First-principles data

At the DFT-HSE06 level, the B<sub>C</sub>–V<sub>C</sub> center in 3C-SiC [F-43m] (3C polytype, charge 0, spin 1/2, about Cs symmetry, nucleus: Si with 3 C at 1.87 to 1.92 Å, with the most spin) (remark: the isotropic part lacks core polarization) shows a ²⁹Si principal hyperfine coupling constant (smallest in magnitude) of -137 MHz, an intermediate-magnitude principal value of the ²⁹Si hyperfine tensor of -140 MHz and a silicon-29 hyperfine interaction along the principal axis of strongest coupling of -201 MHz.